Simulation summary

stack of two identically oriented MoS₂ monolayers gliding from the AbA BcB to the AbA CaC arrangement, at +1% biaxial strain, sites lettered from the bottom, anions in capitals by r2SCAN+rVV10 (remark: not checked against measurements) -> formation energy of a shear domain wall within the FK model 0.902 eV/nm, tensile domain-wall energy per unit length in the FK model 1.474 eV/nm, domain wall (DW) width (tensile type, Frenkel-Kontorova estimate) 6.50 nm
gaseous Co(allyl)(CO), name: (allyl)(carbonyl)cobalt by ωB97M-V//ωB97X-D3(BJ) (remark: spin-contaminated) -> energy change of the cation on relaxation from the neutral geometry -0.25 eV
the reaction SiF2I* → SiF2* + I* on Si-terminated Mo3Si(110) by RPBE//rev-vdW-DF2 -> forward barrier Ea,fwd, referenced to the adsorbed reactant 0.27 eV
Al3Lu (Pm-3m), antisite disorder, long-range order parameter 0.74, where 1 is ordered and 0 random, atoms at rest, averaged over directions by r2SCAN + Kubo-Greenwood on PBEsol geometries (remark: not checked against measurements) -> residual electrical resistivity 81.4 micro-ohm cm
interstitial oxygen in amorphous indium gallium zinc oxide (In:Ga:Zn = 1:1:4), at a site where it rests at charge 0 as a peroxide ion, with O bonded to Zn at 2.00 Å, In at 2.23 Å, and O bonded to Zn at 1.97 Å, Zn at 1.98 Å by HSE (remark: a learned potential made the glass; not checked against measurements, and a related check on crystals missed; a single hole may be bound too weakly; one site in one model; includes a lasting rearrangement of the glass; a lower form of another sort isn't counted) -> Ec − ε(0/1-) 0.69 eV, Ec − ε(1-/2-) 1.32 eV, ε(0/1-) − Ev 1.71 eV, ε(1-/2-) − Ev 1.07 eV
the gas-phase dissociation SiPhF2⁻ → SiF2 + Ph⁻ by ωB97M-V//ωB97X-D3(BJ) (remark: not checked against measurements) -> dissociation energy at 0 K 2.89 eV
polar orthorhombic (Pca21) ZrO2 with N on 3.12% of the anion sites and H on 3.12% of the anion sites, stress-free, Zr32O60N2H2 cell by HSE (remark: not checked against measurements) -> ε∞ (mean) 4.81
gas-phase reaction MoMe6 → MoMe5 + Me by ωB97M(2)//PBE0-D3(BJ) -> bond dissociation enthalpy at 298 K 118.9 kJ mol⁻¹
S solute at the fcc Rh Σ3 (111)[11̄0] STGB (coherent twin), substituting for Rh, 3.2 solute atoms per nm² by PBEsol + Landauer transport (remark: the same calculation in r2SCAN missed its lab check on pure metals' clean boundaries; may not be converged) -> segregation-induced change in GB specific resistance 0.249 fΩ m², resistance–area product (RA) 0.327 fΩ m², average probability of electron reflection 41.8 %, Landauer conductance per unit cross-sectional area 1.280 ×10¹⁵ S/m²
Sn-substituted HfO₂ (monoclinic, P21/c) with a Sn cation fraction of 25%, stress-free, one quasi-random Hf24Sn8O64 cell by r2SCAN+rVV10 -> density ρ 9.385 g/cm³, effective frequency of the polar phonons 320 cm⁻¹
a free-standing (112) film of 12 cation layers cut from tetragonal (P42/nmc) HfO2, indexed on a 3.6 × 3.6 × 5.2 Å cell, bare, held to its symmetry by LDA on r2SCAN+rVV10 geometries (remark: not checked against measurements) -> parent-crystal ΔE vs. bulk monoclinic (P21/c) 114.6 meV per cation
additional F atom in a-Ti₃₇Al₂₇C₃₆, in one cell, at the highest saddle of the easiest endless path, with nearby atoms Al 1.80, Al 1.81, Al 2.67 Å away by r²SCAN (remark: a learned potential made the glass) -> partial charge on fluorine from Bader analysis -1.04 e, approximate partial atomic volume of fluorine 11.3 Å^3, maximum host-atom displacement d_max (found for aluminum) 0.44 Å
pseudomorphic Pt film on the bare Ti-terminated TiN(111) surface by rev-vdW-DF2 (remark: the same calculation in r2SCAN+rVV10 missed its lab check on wetting; the program warned about an electronic state; the slab's magnetism may be an artefact) -> monolayer binding energy per adatom, relative to atoms in vacuum, for the first ML (> 0 if bound) 7.28 eV
gas-phase insertion reaction of SiCl₂ with AlF₃ giving Al(SiCl₂F)F₂ by PBE0-D3(BJ) on a saddle from the learned potential OrbMol-v2 (remark: not checked against measurements; DFT didn't confirm this saddle) -> transition-state energy without ZPE or thermal corrections vs. the free reactants (singlet route, step 2 of 2) -77.3 kJ mol⁻¹
α-cristobalite SiO2(101) with 4.9 single silanols per nm², band of the bend of CH bonded to two C and Ru (mixed with the C-C stretch of CH bonded to two C and Ru; the highest in wavenumber of 5 such; 2 modes per cell) at the reacting site after the step O-H* + RuCp2 → O-Ru(C5H5)* + CpH, 1.6 nm² cell by GGA-PBEsol (remark: not checked against measurements; the product may have lower forms) -> IR intensity per cell from the dynamic dipole normal to the surface 0.7 km/mol
AlH₂I* dissociation to AlHI* + H* on the RhAl(110) surface exposing both Al and Rh by harmonic transition-state theory on rev-vdW-DF2 (remark: this method missed its lab check on barriers) -> log10 of the reactive uptake coefficient per gas-surface collision at T = 300 °C 0.0
amorphous In-Ga-Zn oxide (In:Ga:Zn = 1:3:6), O atom (neighbours Zn at 1.93 Å (which has 4 O), Zn at 2.03 Å (4 O), In at 2.17 Å (5 O), In at 2.29 Å (4 O); 2.9 Å from the defect) at an O vacancy (charge +1; the missing O was bonded to 1 In and 2 Zn; nearest metals In at 2.0 Å, Zn at 2.5 Å, Zn at 2.9 Å, Zn at 2.9 Å and Zn at 3.0 Å) by HSE06 on r2SCAN geometries (remark: not checked against measurements; a learned potential made the glass; it may ionize in a larger cell; this form is never the stable one in HSE06) -> isotropic component of the ¹⁷O hyperfine tensor -86.2 MHz, principal ¹⁷O hyperfine coupling constant of smallest magnitude -79.2 MHz, principal ¹⁷O hyperfine coupling constant of intermediate magnitude -79.5 MHz, oxygen-17 principal hyperfine parameter A of largest magnitude -99.7 MHz
InGaZnO4 (P2/m), N on O's site next to a vacancy of O, Ga and Zn ordered in rows, charge +1, on the O site with 2 Ga at 1.88 to 2.15 Å and 2 Zn at 1.97 Å, atom: Ga with 3 O at 1.89 Å and 1 N at 1.90 Å, 1.9 Å from the defect by HSE06 ΔSCF on r2SCAN geometries (remark: such values missed their lab check, which had only other elements) -> Ga 2p core-electron binding energy shift (ΔCEBE) relative to the pristine lattice 0.41 eV
the gas-phase oxidative addition IrCp(CO) + SiH2Cl2 → Ir(SiH2Cl)CpCl(CO) by ωB97X-D3(BJ) -> standard entropy of activation at 298 K (p° = 1 bar) on the triplet surface with respect to infinitely separated reactants -180.0 J/(mol K), zero-point correction to the triplet barrier height measured from the separated reactants 0.8 kJ mol⁻¹
surface reaction O₃_ads → O₂_ads + O_ads on Ir(111) with 5.8 × 10¹⁴ cm⁻² of preadsorbed O, 1.03 nm² cell by r2SCAN+rVV10//rev-vdW-DF2 (remark: the same calculation in rev-vdW-DF2 missed its lab check on clean surfaces' barriers; no saddle was found on the path) -> E_max(proposed path) − E(separately adsorbed products) 1.92 eV, E_max of the proposed path vs. gas-phase reactant -2.87 eV
4H-SiC (P63mc), interstitial C next to interstitial C, 4H polytype, charge 0, Cs symmetry by r²SCAN -> carbon–carbon bond distance (shortest in the defect centre) 1.354 Å, total spin moment m_spin 0 μ_B
Cl occupying the oxygen site in amorphous 2:3:1 In-Ga-Zn oxide, charge +1, as a chloride ion, with Cl bonded to Ga at 2.44 Å, In at 2.68 Å, In at 2.81 Å, In at 2.84 Å by r²SCAN (remark: a learned potential made the glass) -> highest harmonic frequency from a partial Hessian of the defect atoms only 250 cm⁻¹, Bader charge q_Bader of that Cl -0.69 e
interstitial Ru atom in OSG (SiCOH) with two methyl groups per three Si atoms, charge +2, Fermi level at mid-gap, mean over cells' lowest sites by r2SCAN+rVV10 on r2SCAN geometries (remark: not checked against measurements; the glass is a bond-switching model) -> solution energy referenced to bulk Ru 6.96 eV, solution energy (atomic Ru reference) 0.29 eV
aqueous-phase ligand exchange [Cu(H₂O)₄]⁺ + CHN₄⁻ → [Cu(CHN₄)(H₂O)₂] + 2 H₂O, ligand, in any protonation state: tetrazolate by ωB97M-V/SMD//B3LYP-D4 with no outer waters (remark: this method missed its lab check; the method's mean absolute error on like measurements is 8.1 log units; a structure keeps a stray imaginary mode) -> binding constant expressed as log10 K at 25 °C 8.5, standard Gibbs free energy of reaction at 25 °C -48.8 kJ mol⁻¹